Within r²SCAN, NbNiGa in P-6m2, #187 is found to have a field gradient Vzz (Nb) of -15.2 ×10²¹ V/m², a field gradient's asymmetry (Nb) of 0.00, a quadrupole coupling size (Nb) of 118 MHz, a highest NQR line (Nb) of 19.7 MHz, a field gradient Vzz (Ni) of 4.59 ×10²¹ V/m² and a field gradient's asymmetry (Ni) of 0.01.
Within r²SCAN, Zr4IrAl in I422, #97 is found to have a width of hyperbolic range of 0.00 eV and a mean interband ε2 from 800 to 2500 nm of 65.
Within r²SCAN, YAuIn2 in I4/mmm, #139 is found to have a width of hyperbolic range of 0.00 eV and a mean interband ε2 from 800 to 2500 nm of 57.
Within r2SCAN+rVV10, FeNbSe2 in P21/c, #14 is found to have a nearest neighbours (Fe–Fe) of 2.37 Å, a nearest neighbours (Fe–Se) of 2.43 Å and a nearest neighbours (Nb–Se) of 2.62 Å.